Calculated properties

Formula  Case  Functional  Remark  Result
Ag 4-atom cluster supported on TiN(111) with a complete NH layer occupying the next layer of N sites  lowest-energy isomer identified, without surface reaction  r²SCAN+rVV10  this method missed its lab check; a larger cell may hold a lower, longer shape; an idealized termination  energy per atom to break the cluster up completely into isolated adatoms on the surface 0.98 eV; energy to remove one atom from the cluster as an isolated adatom 1.31 eV; energy per atom above the bulk-metal reference 1.52 eV; binding energy per atom relative to free atoms (positive = bound) 1.65 eV; energy to split into supported clusters of 2 and 2 atoms 1.07 eV
Ta_6 adsorbed on F-covered α-cristobalite SiO2(101) (4.9 F/nm²)  lowest-energy isomer identified, without surface reaction  PBEsol  the same calculation in r2SCAN+rVV10 missed its lab check; rests on an intact structure that is metastable against reacting with the surface  energy per atom to break the cluster up completely into isolated adatoms on the surface 5.75 eV; energy to remove one atom from the cluster as an isolated adatom 6.92 eV; energy per atom above the bulk-metal reference 3.09 eV; binding energy per atom relative to free atoms (positive = bound) 5.85 eV; energy to split into supported clusters of 4 and 2 atoms 7.15 eV; energy to split into supported clusters of 3 and 3 atoms 7.31 eV